## tetragonal CaCdO2 (P4/mmm)
HSE06 results
remark: doubtful: it includes the strain energy of another functional's geometry
heat of formation: -2.06 eV per atom

## Cd5SSeTe3 (Cm)
PET-OMat-S (machine-learned potential) results
heat of formation: -0.51 eV per atom

## trigonal ZrMoGaC (P3m1)
MACE-MPA-0 (machine-learned potential) results
heat of formation: -0.44 eV per atom

## triclinic PbBiAsO5 (P-1)
HSE06 results
heat of formation: -1.30 eV per atom

## monoclinic Sr3Mg2Sb4 (C2/m)
r²SCAN results
heat of formation: -1.00 eV per atom

## hexagonal ordered Sn2NTe0.5Se0.5 (P-6m2)
LDA results
heat of formation: 0.21 eV per atom

## monoclinic W2SnS5Te (Cm)
PET-MAD-S 1.6+D3(BJ) (machine-learned potential) results
remark: doubtful: it relaxed to a cell whose proportions differ from the given one's by over 8%
heat of formation: -0.55 eV per atom

## Sc4Bi3S (Cmmm)
LDA results
remark: doubtful: it includes the strain energy of another functional's geometry
heat of formation: -1.02 eV per atom

## Fe2AgGa3 (P4/mmm)
optPBE-vdW results
heat of formation: 0.01 eV per atom

## tetragonal KAgTlAlS4 (I-4)
PBEsol results
heat of formation: -0.62 eV per atom

## Cs2ZnS2 (Ibam)
PET-OMAD-S (machine-learned potential) results
heat of formation: -1.11 eV per atom

## tetragonal SrLa4Mg (P4/mmm)
WC results
heat of formation: 0.01 eV per atom